When a P atom (in C4H11O3P; bonded to 3 O and C) of reacted BuPO3H2 (bonded to the surface, from which Cl came loose) on Si(100)-(2×1) with the dangling bond of every dimer atom saturated by one Cl (θ = 0.42 nm⁻²) is calculated with HSE06 ΔSCF on r2SCAN+rVV10 geometries (remark: not checked against measurements; other products may be lower), the core-level P 2p3/2 binding-energy shift (relative to P bonded to 3 O and C in gaseous BuPO3H2) is 0.94 eV.
When a P atom (in Cl2P; bonded to 2 Cl, and to O of the surface) of reacted PCl3 (split into Cl2P (on O and Zr) and Cl (on Zr)) on clean m-ZrO2(-111) (θ = 0.75 nm⁻²) is calculated with HSE06 ΔSCF on r2SCAN+rVV10 geometries (remark: not checked against measurements; other products may be lower), the core-level P 2p3/2 binding-energy shift (relative to P bonded to 3 Cl in gaseous PCl3) is -1.32 eV.